Simulation summary

HSE06 gives BaCoF6 (#166) a calculated max. energy gap near EF of 2.700 eV, a calculated energy gap between occupied and unoccupied states of 2.700 eV and a highest spin moment of any atom of 3.610 Bohr magnetons. vdW-DF-C09 gives cobalt incorporated on the aluminum sublattice (CoAl) (site 5 of 7) in WAl4 (#1) (site fraction 1/24) a density of states N(E) averaged over approximately EF ± 0.4 eV of 0.425 states/eV per atom. r2SCAN gives the (100) surface of ScZrTaO6 (P42nm) (4.8 Å film) a surface energy σ of 1.23 J/m². HSE06 predicts that rhenium incorporated on the iridium sublattice (ReIr) in A15 Ti3Ir (site fraction 1/8) has a substitution energy E_sub of 2.09 eV. r2SCAN gives a neutral indium-site vacancy (VIn) (site 5 of 7) in In7AlP4As4 (#6) (supercell of 32 atoms) an average outward displacement of the defect's nearest neighbors of -0.228 Å and a maximum host-atom displacement Δr_max of 0.385 Å. PBEsol predicts that a neutral tin-site vacancy (VSn) in Y2SnC (#166) (28-atom supercell, elemental reference states) has a defect formation energy of 1.81 eV. HSE06 predicts that a (101)-oriented slab of LaRu2Sb2 (roughly 8 angstroms thick, using the ordered phase's crystallographic axes, outermost antimony atoms replaced by arsenic) (remark: doubtful) has an E_vac − EF of 4.61 eV. r2SCAN+SOC predicts that BaSr3Bi2S (I4mm) has a cell volume per atom of 39.2 Å^3/atom. PBEsol gives a neutral cobalt-on-aluminum antisite (CoAl) in TiCoNi2Al4 (#123) (supercell of 32 atoms) a density of states N(E) averaged over approximately EF ± 0.4 eV of 0.609 states/eV per atom. r2SCAN predicts that selenium incorporated on the nitrogen sublattice (SeN) in Y2CN2O2 (#164) (site fraction 1/18) has a length of lattice vector a of 3.728 Å, a lattice parameter c of 8.268 Å, an average distance from the dopant site to its nearest neighbor of 1.714 Å and a relative variation of the volume per atom of 2.168 %. r2SCAN0 gives zircon-type GdVO4 a calculated max. energy gap near EF of 5.464 eV, a calculated energy gap between occupied and unoccupied states of 5.464 eV and a highest spin moment of any atom of 6.807 Bohr magnetons. HSE06 predicts that a (001)-oriented surface of WIr8 (#139) (film thickness 7.7 Å) has a density of states N(E) averaged over approximately EF ± 0.2 eV of 0.978 states/eV per atom.